Computed values

Compound, Space group, Functional, Result
trigonal AsHfLi2P, "P3m1, No. 156", r2SCAN, states at Fermi level with spin-orbit coupling 0.05 per eV per atom
orthorhombic F5TeTl, "Pnma, No. 62", r2SCAN, r2SCAN gap without the coupling 4.97 eV
hexagonal B6Sc2Ta, "P6/mmm, No. 191", r2SCAN, resistivity times mean free path along worst axis 15.1 ×10⁻¹⁶ Ω m²
tetragonal CuIn2Rh, "P4/mmm, No. 123", r2SCAN, unscreened plasma energy of free electrons 6.42 eV; least unscreened plasma energy over polarisations 5.63 eV; lowest plasmon 12.37 eV; sunlight absorbed by an opaque piece 39 %; daylight through a 10 nm film 38 %; width of hyperbolic range 0.00 eV
KAg2IrF8, P2/m, r2SCAN, states at the Fermi level 0.13 per eV per atom
triclinic Fe5O12Ti3, "P1, No. 1", r2SCAN+U shifted to the HSE06 gap, theoretical onset above band gap 0.15 eV; onset of direct absorption at 10 per μm 2.97 eV; direct absorption at 589 nm 0.99 per μm; efficiency of an ideal solar cell 0.5 μm thick by direct absorption 22.5 %
Cs3TbTm2Te6, C2/m, r2SCAN+rVV10, electron density of states mass 1.2 m_e; effective density of conduction states at 300 K 3.1e+19 per cm³; distance to the next conduction band 0.29 eV; hole mass 0.52 m_e; hole density of states mass 1.1 m_e; effective density of valence states at 300 K 2.8e+19 per cm³
triclinic Cl8RuZn2, "P-1, No. 2", HSE06, theoretical least direct gap 1.84 eV
In2Se5, C2/m, r2SCAN with spin–orbit coupling, valence spin splitting 0.00 meV; valence spin splitting coefficient α 0.00 eV Å; conduction spin splitting 0.00 meV; conduction spin splitting coefficient α 0.00 eV Å
rhombohedral FeLuO6Sr3, "R-3c, No. 167", HSE06, sizes of the largest moments within atomic spheres (Fe) 4.01 μB; sizes of the largest moments within atomic spheres (O) 0.11 μB
TiNi4Zn3, Pmma, r2SCAN, field gradient Vzz (Ti) -0.71 ×10²¹ V/m²; field gradient's asymmetry (Ti) 0.01; quadrupole coupling size (Ti) 4.26 MHz; highest NQR line (Ti) 0.913 MHz
orthorhombic GaMg14Zr, "Amm2, No. 38", r2SCAN, states at the Fermi level 0.46 per eV per atom
Co5Ir2, C2/m, r2SCAN, states at the Fermi level per eV per atom of its element (Co 3d) 0.75; states at the Fermi level per eV per atom of its element (Ir 5d) 0.53
hexagonal InNdZn, "P63/mmc, No. 194", r2SCAN, states at the Fermi level per eV per atom of its element (Nd 5d) 1.01; states at the Fermi level per eV per atom of its element (Zn 3d) 0.013; states at the Fermi level per eV per atom of its element (In 5s) 0.005; states at the Fermi level per eV per atom of its element (In 5p) 0.28
tetragonal As2SbZr5, "I4/mcm, No. 140", r2SCAN, states at the Fermi level 0.44 per eV per atom
monoclinic Bi2K3O12P3, "C2/c, No. 15", r2SCAN shifted to the HSE06 gap, refractive index at 589 nm (at 44° from a) 1.81; refractive index at 589 nm (at 19° from c) 1.83; refractive index at 589 nm (along b) 1.83